* Zr$_{2}$SSe$_{3}$ (P3m1): r2SCAN+rVV10 direction-averaged hole mass m$_{h}$ (harmonic mean) 0.273 m_e
* Sc$_{4}$InGaN$_{6}$ (Pm): PBEsol (remark: doubtful) direction-averaged hole mass m$_{h}$ (harmonic mean) 0.571 m_e
* InScN$_{2}$ (P3m1): LDA direction-averaged hole mass m$_{h}$ (harmonic mean) 0.528 m_e, Hill shear modulus 27.36 GPa, isotropic Young's modulus in the Voigt–Reuss–Hill (VRH) scheme 74.34 GPa, elastic modulus C$_{11}$ 242.7 GPa, elastic modulus C$_{12}$ 148.6 GPa
* SrCaSn$_{2}$O$_{6}$ (Fm$\bar{3}$m): PBEsol (remark: doubtful) direction-averaged hole mass m$_{h}$ (harmonic mean) 0.989 m_e
* CaSnMoO6 (P312): r2SCAN (remark: doubtful) direction-averaged hole mass m$_{h}$ (harmonic mean) 4.088 m_e
* CsKMnF4 (I4mm): PBEsol direction-averaged hole mass m$_{h}$ (harmonic mean) 1.199 m_e, largest atomic spin magnetic moment 4.443 Bohr magnetons
* GeSnS4 (I-4): r2SCAN direction-averaged hole mass m$_{h}$ (harmonic mean) 0.672 m_e
* GeSi$_{7}$ (R3m), (0001) biaxial strain, ε = -0.8%: PBEsol direction-averaged hole mass m$_{h}$ (harmonic mean) 0.203 m_e, energy difference ΔE with respect to the unstrained lattice 1.756 meV atom⁻¹, mean biaxial stress (tension positive) -1.734 GPa